| Formula | Space group | System | Method | Result |
|---|---|---|---|---|
| RhAsSe | P21 | - | HSE06 | computed min. direct gap 1.25 eV; computed SOC-corrected band gap 1.10 eV |
| Ni6V2O9 | P-1 | (1-20) surface | r2SCAN | specific surface energy 1.11 J m⁻² |